{"formula": "wurtzite ZnO", "sg": "P63mc", "case": "Ag on Zn's site next to F on O's site, charge +1, spin 1/2, about Cs symmetry, nucleus: Zn with 4 O at 1.96 to 1.98 Å, 3.53 Å from the atom with the most spin", "xc": "DFT-HSE06", "remark": "the isotropic part lacks core polarization", "principal ⁶⁷Zn hyperfine value (smallest in size) [MHz]": -3.01, "principal ⁶⁷Zn hyperfine value (middle in size) [MHz]": -5.00, "principal ⁶⁷Zn hyperfine value (largest in size) [MHz]": -6.43}